Calculations on the (110) surface of Au7Ag2In2 in C2/m (18.6 Å film) with DFT-r2SCAN yield an E$_{vac}$ − E$_F$ of 4.45 eV.
Calculations on the CuScOS(101) surface in P4/nmm (13.2 Å slab) with r²SCAN-L yield an E$_{vac}$ − E$_{VBM}$ of 4.39 eV.
With vdW-DF-cx, we obtain for Cu-site Bi in delafossite CuLaO$_2$ in R$\bar{3}$m (1 of 8 replaced) a total spin moment per cell of 1.996 Bohr magnetons.
With HSE03, we obtain for Si-site Ge in PdSc$_6$Si$_2$ in P31m (1 of 6 replaced) (remark: doubtful: the cells may differ in a second way, such as a distortion that only some of them made, so their differences needn't come from the stated change) a density of states within about 0.4 eV of the Fermi energy of 0.893 states/eV per atom.
With DFT-PBEsol, we obtain for K$_2$H$_2$SeS in P1 an average distance between each S atom and its closest neighbour of 1.356 Å.
Calculations on the Ga$_2$PtHf$_2$(001) surface in C2/m (8.6 Å slab) with HISS+SOC (remark: doubtful: it includes the strain energy of another functional's geometry) yield an E$_{surf}$ of 1.96 J/m^2.
Calculations on the In$_3$Se$_2$S$_2$(001) surface in C2/m (6.6 Å slab) with MS-B86bl (remark: doubtful) yield an E$_{vac}$ − E$_F$ of 4.55 eV.
Calculations on Zn-site Au (4-fold site) in Ga$_4$Zn$_3$ScLa$_2$ in C222 (1 of 9 replaced) with DFT-HSE06 yield an energy of substitution of -0.72 eV.
With DFT-r2SCAN, we obtain for K2ZnPo2 in Ibam a cell length a of 7.447 Å, a length of lattice vector b of 14.42 Å and a lattice parameter c of 7.142 Å.
Calculations on L11 PtCu in R-3m with DFT-r2SCAN yield a density of states within about 0.4 eV of the Fermi energy of 0.491 states/eV per atom.
Calculations on W-site Ti (next to 7 Ta and 7 W) in W$_5$Ta$_7$ in Cmmm (1 of 10 replaced) with SG4 yield a density of states within about 0.4 eV of the Fermi energy of 0.934 states/eV per atom.
With MACE-MPA-0 (machine-learned potential), we obtain for In$_5$PdY$_2$Dy in Amm2 a ΔE$_f$ of -0.57 eV/atom.